Simulation summary

[r²SCAN] Ho₂Zn₁₇ (P6₃/mmc): avg. Bader vol. (Ho) = 17.2 Å3, avg. Bader vol. (Zn) = 15.1 Å3
[r²SCAN+rVV10] GaZr₄S₈ (R-3m): avg. Bader vol. (Ga) = 16.6 Å3, avg. Bader vol. (Zr) = 12.6 Å3, avg. Bader vol. (S) = 28.7 Å3
[r²SCAN+rVV10] InGaTe3 (P21/c): avg. Bader vol. (In) = 22.6 Å3, avg. Bader vol. (Ga) = 18.0 Å3, avg. Bader vol. (Te) = 42.5 Å3
[r²SCAN+U] CsNpF4 (Pnma): avg. Bader vol. (Cs) = 31.9 Å3, avg. Bader vol. (Np) = 18.0 Å3, avg. Bader vol. (F) = 14.2 Å3
[r²SCAN] PbTeF₆ (P2₁/c): avg. Bader vol. (Pb) = 21.3 Å3, avg. Bader vol. (Te) = 14.5 Å3, avg. Bader vol. (F) = 14.5 Å3
[r²SCAN+rVV10] KTl₄Cl₅ (Immm): avg. Bader vol. (K) = 21.2 Å3, avg. Bader vol. (Tl) = 32.2 Å3, avg. Bader vol. (Cl) = 33.6 Å3
[r²SCAN+rVV10] Ge₂SeS (R3m): avg. Bader vol. (Ge) = 22.2 Å3, avg. Bader vol. (Se) = 28.4 Å3, avg. Bader vol. (S) = 27.0 Å3
[r²SCAN+rVV10] Tl3Dy3HfS8 (R-3m): avg. Bader vol. (Tl) = 30.1 Å3, avg. Bader vol. (Dy) = 15.5 Å3, avg. Bader vol. (Hf) = 12.5 Å3, avg. Bader vol. (S) = 29.7 Å3
[r²SCAN+rVV10] Ga₂ZrBr₄Cl₂ (C2/m): avg. Bader vol. (Ga) = 26.9 Å3, avg. Bader vol. (Zr) = 12.3 Å3, avg. Bader vol. (Br) = 35.6 Å3, avg. Bader vol. (Cl) = 30.4 Å3
[r²SCAN+U] Ca3Ti2Si3O12 (Ia-3d): avg. Bader vol. (Ca) = 11.3 Å3, avg. Bader vol. (Ti) = 8.1 Å3, avg. Bader vol. (Si) = 2.9 Å3, avg. Bader vol. (O) = 13.9 Å3
[r²SCAN+rVV10] C13H15N2O5PS (P-1): avg. Bader vol. (C) = 9.4 Å3, avg. Bader vol. (H) = 6.1 Å3, avg. Bader vol. (P) = 4.6 Å3, avg. Bader vol. (O) = 15.9 Å3, avg. Bader vol. (N) = 11.9 Å3, avg. Bader vol. (S) = 35.9 Å3
[r²SCAN+rVV10] Ba₂PtP₃ (P2₁/c): avg. Bader vol. (Ba) = 26.1 Å3, avg. Bader vol. (Pt) = 25.8 Å3, avg. Bader vol. (P) = 23.8 Å3